Computed values

Crystal & Case & Method & Remark & C_Q (e²qQ/h) of ¹⁷O [MHz] \\
\hline
glassy InGaZnO$_{4}$ & O atom (bonded to 1 In, 1 Ga and 2 Zn; 3.04 Å from the defect) at an O vacancy holding one H (charge +1; as H on metal; the missing O was bonded to 2 Ga and 1 Zn; nearest metals Ga at 1.9 Å, Zn at 2.4 Å, Ga at 2.9 Å, Ga at 3.0 Å and In at 3.5 Å) & HSE06 on r2SCAN geometries & such values missed their lab check; a learned potential made the glass & 2.17 \\